Calculated properties

- Pb3S2Se (P-3m1), Bi substituting for Se, 1 in 4: DFT (r2SCAN) (remark: doubtful: it includes the strain energy of another functional's geometry) substitutional energy 2.53 eV
- SnSi2Ge3 (P3m1), neutral Si-on-Ge antisite (next to 3 Si and 1 Sn), 24-atom cell: DFT (r2SCAN) density of electronic states g(E) within roughly 0.4 eV on either side of the Fermi level 0.058 states/eV per atom
- monoclinic NiAg2Cu3 (C2/m, no. 12), (100) facet, thickness t = 4.0 Å: EAM (force field) surface formation energy 1.33 J/m^2
- beta-NiMn, (110) facet, thickness t = 10.1 Å: DFT (PBEsol) mean NN distance 2.441 angstrom, slab thickness d between the centres of the outermost atoms 8.220 angstrom, shortest nearest-neighbor distance 2.372 angstrom